optPBE-vdW gives AlGeP (space group P3m1) an energy of formation of -0.43 eV/atom.
PET-OMAD-S (machine-learned potential) predicts that Ga$_2$Al$_2$N$_3$P (space group Cmm2) has an energy of formation of -0.68 eV/atom.